Formula	Space group	Theory	Cell volume per atom [A^3/atom]
MgGeIrO6	P-31c, trigonal	r2SCAN meta-GGA	10.6
In7Cl9	Pa-3, cubic	r²SCAN+rVV10	27.3